DFT results

Crystal & Symmetry & Case & Theory & Remark & Isotropic hf interaction constant a of ⁶⁹Ga [MHz] & b(⁶⁹Ga) (axial hf term, A∥ = a + 2b) [MHz] \\
\hline
wurtzite GaN & P63mc & Ca on Ga's site, charge +1, spin 1, about Cs symmetry, nucleus: Ga with 4 N at 1.93 to 1.95 Å, 4.68 Å from the atom with the most spin, mean of 2 alike & DD-PBE0 on HSE06 geometries & the isotropic part lacks core polarization & -5.94 & 1.62 \\